DFT results

compound & case & method & remark & result \\
\hline
Ga vacancy with added 3 H near the interface of Al2O3 on GaN(0001) & at a depth of 0.8 Å in GaN, measured from interface 1 between its Ga face (0001) and Al2O3 & DFT-HSE06 & one site in one model; this method missed its lab check & isotropic N-14 hyperfine coupling of the atom with the most spin (charge state +1) 31.6 MHz \\
an Al vacancy near the interface of pseudomorphic Al0.5Ga0.5N on GaN(0001) & 1.6 Å into the Al0.5Ga0.5N from interface 1, the Ga face, (0001), of GaN against Al0.5Ga0.5N, at a site bonded to 4 N & DFT-HSE06 & one site in one model; this method missed its lab check & isotropic N-14 hyperfine coupling of the atom with the most spin (charge state -1) 18.6 MHz \\
near-interface V_Ga, fully strained (pseudomorphic) Al0.25Ga0.75N on GaN(0001) & 3.5-Å depth in Al0.25Ga0.75N relative to interface 2, where Al0.25Ga0.75N meets the (000-1) N-face of GaN, 4 bonds to N & DFT-HSE06 & one site in one model; this method missed its lab check & isotropic N-14 hyperfine coupling of the atom with the most spin (charge state 0) 11.6 MHz \\
near-interface N_O in an a-HfO2/a-InGa3Zn2O8 stack & within a-HfO2, 5.5 Å beyond interface 1, first shell of 4 Hf & DFT-HSE06 & one site in one model; this method missed its lab check & isotropic N-14 hyperfine coupling of the atom with the most spin (charge state +3) 25.6 MHz \\